| Compound | Space group | System | Theory | Remark | Formation energy [eV] |
|---|---|---|---|---|---|
| CaAu4Al8Si (calcium gold aluminum silicide) | P4mm | neutral vacancy on the gold sublattice (VAu) (site 3 of 4), 28-atom supercell, referenced to the pure elements | DFT-r2SCAN | - | 3.18 |
| In5Al3PSb7 | Pm | neutral vacancy on the indium sublattice (VIn) (site 4 of 5), 32-atom supercell, referenced to the pure elements | DFT-HSE06 | doubtful: it includes the strain energy of another functional's geometry | 3.42 |
| Cd6HgS3Te4 | R3m | neutral S vacancy (site 3 of 3), 42-atom cell, from the pure elements | PET-MAD-S 1.6 (machine-learned potential) | - | 2.85 |
| intermetallic RuRhPt6 | P4/mmm | neutral antisite platinum on the ruthenium sublattice (PtRu), 32-atom supercell, referenced to the pure elements | DFT-HSE06 | doubtful: it includes the strain energy of another functional's geometry | -0.23 |
| MgPt2Pd8 | P-1 | neutral Pt vacancy, 33-atom cell, from the pure elements | DFT-HSE06 | doubtful: it includes the strain energy of another functional's geometry | 1.44 |
| β-Ni2P2O7 | - | neutral vacancy on the oxygen sublattice (VO) (site 2 of 3), 33-atom supercell, referenced to the pure elements | N12 | not the ground state; doubtful: it includes the strain energy of another functional's geometry | 4.34 |
| SnGe7C2 | I-4m2 | neutral Ge vacancy (site 2 of 4), 50-atom cell, from the pure elements | PET-OMAD-S (machine-learned potential) | - | 0.19 |
| BiIn3Te6 | - | neutral In vacancy (5-fold site) in a sheet, 40-atom cell, from the pure elements | PET-MAD-S 1.6 (machine-learned potential) | doubtful: the cells may differ in a second way, such as a distortion that only some of them made, so their differences needn't come from the stated change | 0.84 |